Simulation summary

Q: What does transition-state theory on optB88-vdW//r2SCAN+rVV10 (no better than guessing on published processes) give for the initial uptake of tricarbonyl(trimethylenemethane)ruthenium with no inhibitor on bare Ru(0001) versus hydroxylated monoclinic HfO2(-111), with 2.3 terminal OH and 2.3 bridging OH per nm² (precursor partial pressure 10 Pa) (remark: r2SCAN+rVV10 missed its lab check on sticking probabilities; first steps on ideal surfaces, not a film's selectivity; the limits are for a further step that takes 1 s or no time; this approach missed its lab check on selectivity; uptake on Ru(0001) may be too high)?
A: The lower limit of log10 of the uptake rate on Ru(0001) over that on crystalline HfO2 (150 °C) is 4.4, the lower limit of log10 of the uptake rate on Ru(0001) over that on crystalline HfO2 (250 °C) is 4.7, the lower limit of log10 of the uptake rate on Ru(0001) over that on crystalline HfO2 (350 °C) is 5.0, the upper limit of log10 of the uptake rate on Ru(0001) over that on crystalline HfO2 (150 °C) is 11.0, the upper limit of log10 of the uptake rate on Ru(0001) over that on crystalline HfO2 (250 °C) is 10.5 and the upper limit of log10 of the uptake rate on Ru(0001) over that on crystalline HfO2 (350 °C) is 9.6.